CsSCN (caesium thiocyanate) in Pnma, hole transport; HSE06 with spin–orbit coupling; Seebeck coefficient at 600 K and a carrier concentration of 1e+18 cm⁻³ 811 μV K⁻¹; Seebeck coefficient at 600 K and a carrier concentration of 1e+19 cm⁻³ 612 μV K⁻¹; Seebeck coefficient at 600 K and a carrier concentration of 1e+20 cm⁻³ 413 μV K⁻¹; Seebeck coefficient at 600 K and a carrier concentration of 1e+21 cm⁻³ 211 μV K⁻¹